{"formula": "Mo-O bond breaking by OH⁻(aq) in MoO3 modeled as a MoO2(OH)-OMoO2OH cluster", "case": "microsolvated with 1 extra H2O, 1 mol·L⁻¹ etchant, hydrolysis mechanism", "xc": "ωB97M-V/C-PCM//B3LYP-D4", "remark": "this method missed its lab check; the metal has fewer neighbors than in many solids, so may react far more easily than its film; the metal may hold too few waters; with so few waters the barrier may be far off; ωB97M-V's barriers on metals are below measured ones; forms with a further bridge, which can be much lower, were left out", "Δ‡G at 25 °C (greatest increase from the reactants or any preceding local minimum) [kJ mol⁻¹]": 0.0, "log10 of the pseudo-first-order Eyring rate constant per bond in s⁻¹ at 25 °C and 1 mol/L etchant": 12.8}
{"formula": "the aqueous cleavage of the Sn-O bond of Sn(OH)F2-OSn(OH)3 (a cluster model of SnO2) by HF", "case": "3 further explicit waters, etchant at 1 mol/L, an alternative to the lowest path found, a path on which the metal first binds the new group", "xc": "r2SCAN-D4/SMD//B3LYP-D4", "remark": "this method missed its lab check; the metal has fewer neighbors than in many solids, so may react far more easily than its film; the metal may hold too few waters; ωB97M-V's barriers on metals are below measured ones; forms with a further bridge, which can be much lower, were left out", "Δ‡G at 25 °C (greatest increase from the reactants or any preceding local minimum) [kJ mol⁻¹]": 65.4}
{"formula": "the aqueous oxidation of the Si-H bond of SiH2(SiH3)-H (a cluster model of silicon) by H2O2 with NH3", "case": "3 further explicit waters, etchant at 1 mol/L, its parts already together, multistep oxidation", "xc": "ωB97M-V/C-PCM//B3LYP-D4", "remark": "this method missed its lab check", "Δ‡G at 25 °C (greatest increase from the reactants or any preceding local minimum) [kJ mol⁻¹]": 115.4, "log10 of the per-bond transition state theory rate in s⁻¹ at 25 °C with 1 M preformed etchant complex": -7.4}
{"formula": "aqueous Si–N cleavage of the Si(NHSiH3)F2-NHSiH3 cluster model of SiN_x with water as the reactant and NH3 as the promoter", "case": "microsolvated by 3 extra waters, 1 mol/L etchant, associative route", "xc": "ωB97M-V/SMD//B3LYP-D4", "remark": "this method missed its lab check; ωB97M-V's Si-N barriers are far below those from measured etch rates", "Δ‡G at 25 °C (greatest increase from the reactants or any preceding local minimum) [kJ mol⁻¹]": 37.3, "log10 of the pseudo-first-order Eyring rate constant per bond in s⁻¹ at 25 °C and 1 mol/L etchant": 6.3, "dilute-limit log k at 25 °C (k = second-order Eyring rate constant per bond in M⁻¹ s⁻¹)": 6.3}
{"formula": "Si–Si bond oxidation by H2O2 in water (Si(OH)3-Si(SiH3)2GeH3 cluster model of SiGe)", "case": "1 M etchant, +3 explicit H2O, multi-step oxidation", "xc": "r2SCAN-D4/SMD//B3LYP-D4", "remark": "this method missed its lab check", "Δ‡G at 25 °C (greatest increase from the reactants or any preceding local minimum) [kJ mol⁻¹]": 55.6, "log10 of the pseudo-first-order Eyring rate constant per bond in s⁻¹ at 25 °C and 1 mol/L etchant": 3.1}
{"formula": "the aqueous cleavage of the Si-C bond of Si(OSiH3)(OH)2-CH3 (a cluster model of a low-k organosilicate) by two HF", "case": "3 further explicit waters, etchant at 1 mol/L, its parts already together, associative path", "xc": "PBE0-D3(BJ)/SMD//B3LYP-D4", "remark": "this method missed its lab check", "Δ‡G at 25 °C (greatest increase from the reactants or any preceding local minimum) [kJ mol⁻¹]": 169.4, "log10 of the per-bond transition state theory rate in s⁻¹ at 25 °C with 1 M preformed etchant complex": -16.9}
{"formula": "OH⁻ attack, with N(CH3)4⁺, on the Si-Si bond of SiF2-Si in water, at an edge site of a ten-atom Si cluster capped with H that models a Si(100) surface", "case": "with 3 extra water molecules treated explicitly, 1 mol L⁻¹ preassembled etchant, via an associative pathway", "xc": "r2SCAN-D4/SMD//B3LYP-D4", "remark": "this method missed its lab check; rough, as its top isn't a saddle", "Δ‡G at 25 °C (greatest increase from the reactants or any preceding local minimum) [kJ mol⁻¹]": 38.2, "log10 of the per-bond transition state theory rate in s⁻¹ at 25 °C with 1 M preformed etchant complex": 6.1}
{"formula": "the aqueous oxidation of the In-P bond of In(OH)2(H2O)-PH2 (a cluster model of InP) by H2O2", "case": "4 further explicit waters, etchant at 1 mol/L, an alternative to the lowest path found, multistep oxidation", "xc": "LC-ωPBE-D3(BJ)/SMD//B3LYP-D4", "remark": "this method missed its lab check; the metal has fewer neighbors than in many solids, so may react far more easily than its film; the metal may hold too few waters; ωB97M-V's barriers on metals are below measured ones", "Δ‡G at 25 °C (greatest increase from the reactants or any preceding local minimum) [kJ mol⁻¹]": 139.2}
{"formula": "Si-Si bond of SiH(OH)-Si on an edge of an H-terminated ten-atom silicon cluster (a (100) surface model), oxidized by H2O2 in the presence of HCl in water", "case": "3 additional explicit water molecules, 1 M preassociated etchant, stepwise oxidation", "xc": "ωB97M-V/C-PCM//B3LYP-D4", "remark": "this method missed its lab check", "Δ‡G at 25 °C (greatest increase from the reactants or any preceding local minimum) [kJ mol⁻¹]": 107.8, "log10 of the per-bond transition state theory rate in s⁻¹ at 25 °C with 1 M preformed etchant complex": -6.1}
{"formula": "breaking of the Si-N bond by HF2⁻(aq) in SiN_x modeled as the cluster Si(OH)3-NH2", "case": "microsolvated by 4 extra waters, 1 mol/L etchant, associative route", "xc": "PBE0-D3(BJ)/SMD//B3LYP-D4", "remark": "this method missed its lab check; ωB97M-V's Si-N barriers are far below those from measured etch rates", "Δ‡G at 25 °C (greatest increase from the reactants or any preceding local minimum) [kJ mol⁻¹]": 30.0, "log10 of the pseudo-first-order Eyring rate constant per bond in s⁻¹ at 25 °C and 1 mol/L etchant": 7.5}
{"formula": "the aqueous oxidation of the Si-Ge bond of SiH3-GeH3 (a cluster model of SiGe) by H2O2 with HCl", "case": "3 further explicit waters, etchant at 1 mol/L, its parts already together, one-step oxidation", "xc": "ωB97M-V/C-PCM//B3LYP-D4", "remark": "this method missed its lab check; ωB97M-V's barriers for Ge and SiGe are far above those from measured etch rates", "Δ‡G at 25 °C (greatest increase from the reactants or any preceding local minimum) [kJ mol⁻¹]": 132.9, "log10 of the per-bond transition state theory rate in s⁻¹ at 25 °C with 1 M preformed etchant complex": -10.5}
{"formula": "water-induced Ga–N bond scission in aqueous GaCl2(H2O)-NHGa(OH)2(H2O) (a molecular model of GaN)", "case": "hydrolysis in pure water, 3 additional explicit water molecules", "xc": "LC-ωPBE-D3(BJ)/SMD//B3LYP-D4", "remark": "this method missed its lab check; the metal has fewer neighbors than in many solids, so may react far more easily than its film; the metal may hold too few waters; ωB97M-V's barriers on metals are below measured ones; forms with a further bridge, which can be much lower, were left out", "Δ‡G at 25 °C (greatest increase from the reactants or any preceding local minimum) [kJ mol⁻¹]": 58.6, "log₁₀(k_TST/s⁻¹) per bond (pure H₂O, 25 °C)": 2.5}